First-principles data

clean Cu(111), surface Cu atom (bonded to 9 Cu, and to Al of the adsorbate; level with the adsorbate-free surface's top heavy atom) beside intact adsorbed AlH3(NMe3), adsorbate coverage of 1.14 per nm² by RPBE ΔSCF on r2SCAN+rVV10 geometries (remark: its lab check passed, but had no case like this; at best metastable, as a reacted form is lower) → binding energy of the Cu 2p3/2 photoemission line (zero at the Fermi level, calibrated using one measured line) 932.72 eV, Cu 2p3/2 CLS relative to the substrate component -0.09 eV